DFT results

Ba3Sr2Pt, slab cut parallel to the (100) plane, thickness ≈ 9 Å, indices referred to the ordered cell, La substituted for the outermost Ba; PBEsol; N(E) within ~0.2 eV of E_F: 1.544 states/eV per atom
MgNiSi (space group Pnma, no. 62), (110)-oriented surface, 10.1-Å-thick slab; LDA; N(E) within ~0.2 eV of E_F: 0.474 states/eV per atom